DFT results

Q: What does optB88-vdW//r2SCAN+rVV10 give for the reaction HfCl4 → HfCl3* + Cl* at a full inhibitor layer of butylphosphonic acid (bound by BuPO3H2 → PC4H10O3* + ½ H2; 4.8 per nm²) on bare Pt(111) slab (in-plane cell area 1.67 nm²) (remark: not checked against measurements; from a constrained structure, not a true saddle; the inhibitors move aside, over an unknown barrier)?
A: The ΔE‡ relative to the separated reactants is 1.61 eV, the barrier height measured from the adsorbed state is 2.56 eV and the ETS(inhibited) − ETS(uninhibited), each at its best site is 2.83 eV.

Task: estimate the transition-state theory on r2SCAN+rVV10 result for the reaction HfCl4 → HfCl3* + Cl* at a full inhibitor layer of 3-hexyne (bound by hexyne → C6H9* + ½ H2; 3.2 per nm²), less one molecule per cell, on bare Ru(0001) slab (in-plane cell area 1.57 nm², pressure of the gas 10 Pa) (remark: not checked against measurements; from a constrained structure, not a true saddle; the top may be a constrained point on the way into the layer; with estimated vibrations).
Answer: Arrhenius parameter Ea for the rate constant from the adsorbed state at 250 °C 0.05 eV and lg(A/s⁻¹) for the forward reaction of the adsorbed reactant, T = 250 °C 12.4

Task: estimate the transition-state theory on r2SCAN+rVV10 result for the reaction [C4H9S]* + GaCl3 → Cl* + [C4H9S]GaCl2 at a full inhibitor layer of butanethiol (bound by BuSH → C4H9S* + ½ H2; 5.6 per nm²), less one molecule per cell, on pristine TiN(100) (in-plane cell area 1.78 nm², pressure of the gas 10 Pa) (remark: not checked against measurements; in the adsorbed product the ligand only bridges to the surface; the reference layer relaxed to a lower form; with estimated vibrations).
Answer: Ea,des of the gaseous product at 250 °C (Arrhenius) 1.27 eV, base-10 logarithm of the Arrhenius A factor for release of the gaseous product from the surface, in s⁻¹, at 250 °C 19.6 and log10 of the desorption rate constant of the gaseous product in s⁻¹ at 250 °C 7.4

Q: What does r2SCAN+rVV10 give for bis(ethylcyclopentadienyl)manganese adsorbed on bare Cu(111) (0.88 nm² cell) (remark: crowded by its periodic images; includes a change of spin, on which the methods differ by about 1 eV)?
A: The shortest hydrogen–copper distance, from the molecule to the surface is 2.56 Å and the Bader net charge of the adsorbate is 0.21 e.

Q: What does r2SCAN+rVV10 give for the reaction O-H* + Ru(C6H6)(chd) → O-Ru(C6H6)(chd·H)* (Ru(C6H6)(chd) = (benzene)(1,3-cyclohexadiene)ruthenium) on hydroxylated m-ZrO2(-111), bridging OH coverage 4.5 nm⁻² (in-plane cell area 1.33 nm²) (remark: not checked against measurements)?
A: The energy of the adsorbed products relative to the separated reactants is -0.06 eV.

Task: estimate the transition-state theory on optB88-vdW//r2SCAN+rVV10 result for the reaction HfCl4 → HfCl3* + Cl* at a full inhibitor layer of ethanol (bound by EtOH → C2H5O* + ½ H2; 6.7 per nm²), less one molecule per cell, on bare W(110) slab (in-plane cell area 1.48 nm², pressure of the gas 10 Pa) (remark: not checked against measurements; from a constrained structure, not a true saddle; the inhibitors move aside, over an unknown barrier; the reference layer relaxed to a lower form; the top may be a constrained point on the way into the layer; with estimated vibrations).
Answer: log10(k_−1/s⁻¹) for the reverse step at 250 °C -0.1

Q: What does transition-state theory on rev-vdW-DF2//r2SCAN+rVV10 give for the reaction C6H6O3P* + H* → C6H6 + HO3P* at a full inhibitor layer of phenylphosphonic acid (bound by PhPO3H2 + OH* → PC6H6O3* + H2O; 3.4 per nm²) on a-SiO2 (4.1 OH/nm²) (in-plane cell area 1.45 nm²) (remark: r2SCAN+rVV10 missed its lab check on layers' densities and losses; one patch of a glass that a learned potential made; other bonds change too; the loss may only thin the layer; the slab has a lower form; with estimated vibrations)?
A: The log₁₀ of the net reaction rate per surface site (s⁻¹) at 150 °C, side reactions ignored is -22.2, the log₁₀ of the net reaction rate per surface site (s⁻¹) at 250 °C, side reactions ignored is -15.5, the log₁₀ of the net reaction rate per surface site (s⁻¹) at 350 °C, side reactions ignored is -11.0 and the log₁₀ of the net reaction rate per surface site (s⁻¹) at 450 °C, side reactions ignored is -7.7.

Q: What does transition-state theory on optB88-vdW//r2SCAN+rVV10 give for the reaction Hf(NMe2)4 → HfC8H24N4(H)* (in which the surface's O-H bond parts, with what it took from the surface in brackets; Hf(NMe2)4 = tetrakis(dimethylamido)hafnium) at a full inhibitor layer of butanoic acid (bound by nPrCOOH + OH* → C4H7O2* + H2O; 5.0 per nm²) on a-HfO2 (6.7 OH/nm²) (in-plane cell area 1.19 nm², pressure of the gas 10 Pa) (remark: not checked against measurements; a higher saddle may lie on the way; a product has no bond to the surface, and might desorb; a surface atom is drawn up, over an unknown barrier; an unconfirmed saddle; one patch of a glass that a learned potential made; the product can fall back, so it assumes a further step that takes 1 s; with estimated vibrations)?
A: The log₁₀ of the net reaction rate per surface site (s⁻¹) at 150 °C, side reactions ignored is -47.6, the log₁₀ of the net reaction rate per surface site (s⁻¹) at 250 °C, side reactions ignored is -42.5 and the log₁₀ of the net reaction rate per surface site (s⁻¹) at 350 °C, side reactions ignored is -39.0.

Q: What does transition-state theory on optB88-vdW//r2SCAN+rVV10 give for the reaction RuCp2 → C10H9Ru* + H* (by C-H scission; RuCp2 = bis(cyclopentadienyl)ruthenium) on bare Ir(111) slab (in-plane cell area 1.02 nm², pressure of the gas 10 Pa) (remark: r2SCAN+rVV10 missed its lab check on sticking probabilities; a higher saddle may lie on the way)?
A: The log10(k_−1/s⁻¹) for the reverse step at 250 °C is 1.0 and the log10 of the reaction probability at 250 °C is 0.0.

Task: estimate the transition-state theory on r2SCAN+rVV10 result for the reaction [C4H9S]* + Ru(EtCp)2 → EtCp* + [C4H9S]Ru(EtCp) (Ru(EtCp)2 = bis(ethylcyclopentadienyl)ruthenium) at a full inhibitor layer of butanethiol (bound by BuSH + OH* → C4H9S* + H2O; 5.5 per nm²), less one molecule per cell, on hydroxylated (0001) surface of wurtzite ZnO with 5.6 bridging OH groups per nm² (in-plane cell area 1.44 nm², pressure of the gas 10 Pa) (remark: not checked against measurements; from a constrained structure, not a true saddle; the final products' energy is unknown; the polar slab has an unscreened field; with estimated vibrations).
Answer: log₁₀ of the net reaction rate per surface site (s⁻¹) at 150 °C, side reactions ignored -58.6, log₁₀ of the net reaction rate per surface site (s⁻¹) at 250 °C, side reactions ignored -47.7 and log₁₀ of the net reaction rate per surface site (s⁻¹) at 350 °C, side reactions ignored -40.3

Task: estimate the optB88-vdW//r2SCAN+rVV10 result for tetrakis(dimethylamido)hafnium adsorbed on θ-TaN(0001) with 1 ML NH on the next-layer N sites (in-plane cell area 0.89 nm²) (remark: not checked against measurements; a structure isn't fully relaxed; its electronic state is in doubt).
Answer: molecular adsorption energy (negative if bound) -1.12 eV

Task: estimate the r2SCAN+rVV10 result for the reaction Si-H* + Ru(EtCp)2 → Si-Ru(EtCp)* + EtCpH (Ru(EtCp)2 = bis(ethylcyclopentadienyl)ruthenium) on Si0.5Ge0.5(100)-(2×1), with one H on each dimer atom (1.22 nm² cell) (remark: one random arrangement of the alloy).
Answer: newly formed Ru-Si bond length in the product 2.23 Å